monoclinic Sn3Se4 [C2/m], tin-119 Mössbauer spectra by r²SCAN+rVV10 → mean isomer shift δ with respect to CaSnO3 or SnO2 3.01 mm/s